When the gas-phase dissociative electron attachment e⁻ + CF3C≡CF → C3F3 + F⁻ (parent molecule: tetrafluoropropyne) is calculated with B2GP-PLYP-D3(BJ)//ωB97X-D3(BJ) (remark: not checked against measurements), the thermochemical threshold energy at 0 K is 1.61 eV.
We ran r2SCAN-D4//ωB97X-D3(BJ) on the gas-phase dissociative ionization e⁻ + GeMe3(CH2Ph) → GeMe2(CH2Ph)⁺ + CH3 + 2 e⁻ (remark: not checked against measurements) and found that its thermochemical threshold energy at 0 K is 9.17 eV.
We ran B2GP-PLYP-D3(BJ)//ωB97X-D3(BJ) on the gas-phase dissociative electron attachment e⁻ + InMeEt → InMe + C2H5⁻ (remark: not checked against measurements) and found that its thermochemical threshold energy at 0 K is 1.16 eV.
When the dissociative attachment process e + PtOF → O + PtF⁻ in the gas phase is calculated with B2GP-PLYP-D3(BJ)//ωB97X-D3(BJ) (remark: not checked against measurements; a ground state's spin is unsure), the thermochemical threshold energy at 0 K is 1.95 eV.
We ran ωB97M-V//ωB97X-D3(BJ) on the gas-phase dissociative ionization e⁻ + Et2S2 → CH3CH2SSCH2CH2 + H⁺ + 2 e⁻ (parent molecule: diethyl disulfide) (remark: not checked against measurements) and found that its thermochemical threshold energy at 0 K is 17.71 eV.
When the gas-phase electron-impact dissociative ionization e + CClBrI2 → CClI2⁺ + Br + 2e is calculated with PBE0-D3(BJ)//ωB97X-D3(BJ), the thermochemical threshold energy at 0 K is 9.75 eV.
When the TaF2 + H⁺ + 2e⁻ channel in the electron ionization of gas-phase TaHF2 is calculated with ωB97M-V//ωB97X-D3(BJ) (remark: not checked against measurements; a ground state's spin is unsure), the thermochemical threshold energy at 0 K is 16.69 eV.
We ran ωB97M-V//ωB97X-D3(BJ) on the gas-phase dissociative electron attachment e⁻ + TiCpBr2 → TiCpBr⁻ + Br (remark: not checked against measurements; a ground state's spin is unsure) and found that its thermochemical threshold energy at 0 K is 3.04 eV.
When the electron-impact fragmentation of CBrI3 gas into the cation CI3⁺ and the atomic anion Br⁻ is calculated with B2GP-PLYP-D3(BJ)//ωB97X-D3(BJ) (remark: not checked against measurements), the thermochemical threshold energy at 0 K is 6.31 eV.
When the gas-phase ion-pair formation e⁻ + HfMe(NMe2) → Hf(NMe2)⁺ + CH3⁻ + e⁻ is calculated with B2GP-PLYP-D3(BJ)//ωB97X-D3(BJ) (remark: not checked against measurements; the spin-orbit correction may lower a closed shell slightly too much), the thermochemical threshold energy at 0 K is 8.87 eV.
When the gas-phase dissociative ionization e⁻ + TiCl2(OEt) → TiCl(OEt)⁺ + Cl + 2 e⁻ is calculated with ωB97M-V//ωB97X-D3(BJ) (remark: not checked against measurements), the thermochemical threshold energy at 0 K is 11.75 eV.
When the gas-phase ion-pair formation e⁻ + TeH(vinyl) → Te(vinyl)⁺ + H⁻ + e⁻ is calculated with r2SCAN-D4//ωB97X-D3(BJ) (remark: not checked against measurements), the thermochemical threshold energy at 0 K is 10.09 eV.
When the gas-phase dissociative electron attachment e⁻ + MoBr2(CO)2 → MoBr(CO)2⁻ + Br is calculated with r2SCAN-D4//ωB97X-D3(BJ) (remark: not checked against measurements), the thermochemical threshold energy at 0 K is 1.07 eV.
When the gas-phase ion-pair formation e⁻ + TiS → Ti⁺ + S⁻ + e⁻ is calculated with PBE0-D3(BJ)//ωB97X-D3(BJ) (remark: not checked against measurements), the thermochemical threshold energy at 0 K is 9.25 eV.
When the gas-phase dissociative ionization e⁻ + SiF3(NEt2) → SiF2(NEt2)⁺ + F + 2 e⁻ is calculated with B2GP-PLYP-D3(BJ)//ωB97X-D3(BJ) (remark: not checked against measurements), the thermochemical threshold energy at 0 K is 13.81 eV.
When the dissociative attachment process e + SO2 → O + SO⁻ in the gas phase is calculated with ωB97M-V//ωB97X-D3(BJ) (remark: not checked against measurements), the thermochemical threshold energy at 0 K is 4.39 eV.
When dissociative electron ionisation of an isolated CrI molecule into Cr⁺, neutral I and 2 outgoing electrons is calculated with CCSD(T)//ωB97X-D3(BJ) (remark: not checked against measurements; includes a large, rough spin-orbit shift), the thermochemical threshold energy at 0 K is 9.43 eV.
When the gas-phase ion-pair formation e⁻ + Al(SiH3)3 → Al(SiH3)2⁺ + SiH3⁻ + e⁻ is calculated with r2SCAN-D4//ωB97X-D3(BJ) (remark: not checked against measurements), the thermochemical threshold energy at 0 K is 7.91 eV.
When dissociative electron ionisation of isolated V(NH2)3 (products: V(NH2)2, NH2⁺, 2 e⁻) is calculated with ωB97M-V//ωB97X-D3(BJ) (remark: not checked against measurements), the thermochemical threshold energy at 0 K is 14.50 eV.
When the gas-phase electron-impact dissociative ionization e + MoOFCl → MoOCl⁺ + F + 2e is calculated with B2GP-PLYP-D3(BJ)//ωB97X-D3(BJ) (remark: not checked against measurements), the thermochemical threshold energy at 0 K is 13.84 eV.
We ran B2GP-PLYP-D3(BJ)//ωB97X-D3(BJ) on the gas-phase ion-pair formation e⁻ + MoCl2(CO)2 → MoCl(CO)2⁺ + Cl⁻ + e⁻ (remark: not checked against measurements; a ground state's spin is unsure) and found that its thermochemical threshold energy at 0 K is 8.43 eV.
When the gas-phase dissociative electron attachment e⁻ + CH2=NH → CH2 + NH⁻ (parent molecule: methanimine) is calculated with B2GP-PLYP-D3(BJ)//ωB97X-D3(BJ) (remark: not checked against measurements), the thermochemical threshold energy at 0 K is 6.36 eV.
When the gas-phase dissociative ionization e⁻ + SiMeBr → SiMe + Br⁺ + 2 e⁻ is calculated with ωB97M-V//ωB97X-D3(BJ) (remark: not checked against measurements), the thermochemical threshold energy at 0 K is 15.57 eV.
When the gas-phase dissociative electron attachment e⁻ + W(O)H → WO⁻ + H is calculated with B2GP-PLYP-D3(BJ)//ωB97X-D3(BJ) (remark: not checked against measurements), the thermochemical threshold energy at 0 K is 1.75 eV.